{"formula": "ZrAu₂", "sg": "I4/mmm", "xc": "CHGNet 0.3.0 (machine-learned potential)", "shear modulus (Hill average) [GPa]": 9.60, "Young's modulus (Hill average) [GPa]": 28.00, "elastic constant C11 [GPa]": 112.0, "elastic constant C12 [GPa]": 101.2, "elastic constant C13 [GPa]": 113.8, "elastic constant C33 [GPa]": 197.6}
{"formula": "Ga2AlN3", "sg": "P3m1", "xc": "PBEsol", "remark": "without LO-TO splitting", "highest zone-center phonon [cm⁻¹]": 746}